DFT results

rhombohedral LiSbSe2 [R-3m, No. 166] by PET-MAD-S 1.6 (machine-learned potential) -> B_0 39 GPa
tetragonal MnFeCo [I4mm, No. 107] by r²SCAN -> near-Fermi-level density of states (DOS, window half-width ≈ 0.2 eV) 0.732 states/eV per atom, average v_F 3.634 10⁵ m/s, spin polarization near the Fermi level -42.78 %, max. atomic spin moment m_s 3.135 Bohr magnetons
hexagonal CaZrAg2Pb2 [P-62m, No. 189] by PET-MAD-S 1.6 (machine-learned potential) -> elastic stiffness constant C44 35.46 GPa, Poisson's ratio (Hill) 0.339, polycrystalline longitudinal sound velocity 3.374 km/s, transverse elastic wave velocity in the polycrystal 1.666 km/s, Debye temperature from elastic constants 193.9 K
cubic GaIn3N4 [P-43m, No. 215] by PET-OMat-S (machine-learned potential) -> modulus of rigidity (Hill average) 65.67 GPa, Hill Young's modulus E_H 168.3 GPa, elastic stiffness constant C11 181.2 GPa, elastic stiffness constant C12 101.9 GPa, elastic stiffness constant C44 92.04 GPa, Poisson's ratio (Hill) 0.281
Al4NP2As [R3m] by GGA-PBE -> modulus of rigidity (Hill average) 37.36 GPa, Hill Young's modulus E_H 97.87 GPa, elastic stiffness constant C11 126.6 GPa, elastic stiffness constant C12 72.18 GPa, elastic stiffness constant C13 46.51 GPa, elastic stiffness constant C33 192.8 GPa
monoclinic zirconium tetrachloride (ZrCl4) [P2/c, No. 13], ε = +2.4% along [100], all other strain components zero by DFT-LDA -> calculated band gap 3.36 eV
trigonal GaAl3N4 [P3m1, No. 156] by GGA-PBEsol -> hole effective mass (harmonic mean over directions) 0.709 m_e
orthorhombic Ir7Pt [Cmmm, No. 65] by GGA-PBEsol -> cell volume per atom 14.2 Å^3/atom
Cd2GaIn3O8 [R-3m] by PBEsol+U -> calculated band gap 0.98 eV
trigonal WMoN2 [P-3m1, No. 164], (10-10) biaxial strain, ε = +1.6% by WC -> near-Fermi-level density of states (DOS, window half-width ≈ 0.2 eV) 0.467 states/eV per atom, average v_F 7.087 10⁵ m/s, strain energy 12.80 meV per atom, mean in-plane stress σ_∥ (positive = tensile) 12.45 GPa
tetragonal Pb2SnTiO6 [P4mm, No. 99], initially P4mm by r²SCAN -> calculated lowest direct band-gap energy E_dir 2.718 eV
rhombohedral Sc2GaAlS6 [R3, No. 146] by GGA-PBE -> cell volume per atom 19.9 Å^3/atom